ZrTi3B2S2 (P3m1, No. 156) was studied in DFT-PBEsol, where its bulk elastic modulus equals 162 GPa.
Nb2PdSi2 (Immm, No. 71) was studied in DFT-HSE06, where its bulk elastic modulus equals 212 GPa.
NbAu3 (Pmmn, No. 59) was studied in DFT-r2SCAN, where its bulk elastic modulus equals 182 GPa.
Within SevenNet-0 (machine-learned potential), LaYO2H2 (P-4m2, No. 115) (m/n superlattice, m = 1, n = 1) is found to have a bulk elastic modulus of 121 GPa.
La3Sn (I4/mmm, No. 139) was studied in DFT-PBEsol, where its bulk elastic modulus equals 47 GPa.
Within PET-OMat-S (machine-learned potential), Al8PAs7 (R3m, No. 160) is found to have a bulk elastic modulus of 69 GPa.
As2SnSe5 (P1, No. 1) was studied in r2SCAN+D3(BJ), where its bulk elastic modulus equals 12 GPa.
VWGe2Si2 (P4mm, No. 99) was studied in DFT-PBEsol, where its bulk elastic modulus equals 185 GPa.
Al6P5Sb (P3m1, No. 156) was studied in PET-OMat-S (machine-learned potential), where its bulk elastic modulus equals 73 GPa.
Within DFT-PBEsol, CaZr2Pt3 (P4/mmm) is found to have a bulk elastic modulus of 107 GPa.
Within PET-OMat-S (machine-learned potential), Mn2Al3In (Fmmm, No. 69) is found to have a bulk elastic modulus of 111 GPa.
ScNb2Si2 (P4/mbm, No. 127) was studied in DFT-PBEsol, where its bulk elastic modulus equals 168 GPa.